Q: What does r²SCAN give for ScFeGa3 [Pm-3m] (remark: the magnetic order is undecided)?
A: The magnetic moment per atom is 0.00 μ_B/atom.

Q: What does r²SCAN, harmonic give for ScAl2CON [P63mc]?
A: The lowest zone-center optical phonon frequency from r2SCAN (imaginary modes shown as negative) is 102 cm^-1, the highest Γ-point phonon frequency without LO-TO splitting (r2SCAN) is 857 cm^-1, the lowest cell-doubling phonon frequency (r2SCAN, negative if imaginary) is 62 cm^-1, the largest-magnitude imaginary frequency in the r2SCAN phonon spectrum (shown as negative, 0 if none) is 0 cm^-1, the ω_max (r2SCAN) is 857 cm^-1 and the ⟨ωph⟩ (r2SCAN) is 461 cm^-1.

Task: estimate the r²SCAN result for a ThRu2B2(111) slab [Fddd].
Answer: r2SCAN energy change on adsorption of H2O without dissociation -1.12 eV

Task: estimate the r²SCAN result for Sr5Ta4O15 [P-3c1].
Answer: ρ 7.26 g/cm3, energy relative to the most stable decomposition products 13 meV atom⁻¹ and cohesive energy Ec 6.79 eV/atom

Q: What does r²SCAN give for lanthanum diphosphide [Cc]?
A: The B0 is 71 GPa.

Q: What does HSE06 give for brownmillerite tetracalcium aluminoferrite?
A: The computed band-gap energy is 3.24 eV.

Task: estimate the r²SCAN result for Ti2SiB [P63/mmc].
Answer: ρ 4.02 g/cm3, cohesive energy Ec 5.59 eV/atom and density of states at the Fermi energy 0.283 per eV per atom

Task: estimate the r²SCAN+U result for Sr2CoNbO6 [Fm-3m].
Answer: E_form -2.80 eV/atom

Q: What does the study of a defect (r²SCAN+rVV10, against HSE06's band edges) give for Ag at the Hg position in HgBeTe2 [I-42d]?
A: The defect formation enthalpy at mid-gap EF under the growth conditions most favourable to the defect is -0.22 eV.

Q: What does r²SCAN give for the (001) surface of Mo3Si4 [I4/mmm]?
A: The surface energy is 2.36 J/m^2.

Task: estimate the r²SCAN result for Ca4Ga3Ge [Pmm2].
Answer: magnetic moment per atom 0.00 μ_B/atom

Task: estimate the HSE06 result for CaAg2O4 [I41/a].
Answer: computed minimum vertical gap between the valence and conduction bands 2.61 eV

Task: estimate the HSE06 result for thulium aluminum garnet [Ia-3d] (remark: 4f levels left out).
Answer: computed band-gap energy 6.57 eV

Task: estimate the the study of a defect (r²SCAN, against HSE06's band edges, with one trapped carrier's self-interaction removed) result for Li at the Zn position in zinc tungstate [P2/c].
Answer: defect formation enthalpy at mid-gap EF under the growth conditions most favourable to the defect 0.39 eV

Task: estimate the r²SCAN+rVV10 result for chalcopyrite TlCuS2.
Answer: crystal elongation from the Wulff construction 1, equilibrium crystal shape (ECS) flatness 1.02, average surface energy of the equilibrium crystal shape 0.56 J/m^2, formation energy E_f of 5 nm NPs -0.221 eV/atom, Wulff crystal sphericity 0.98 and A({001})/A_total from the Wulff construction 3 %

Task: estimate the r²SCAN result for BeAl2SiP4 [I-42m].
Answer: E_form -0.57 eV/atom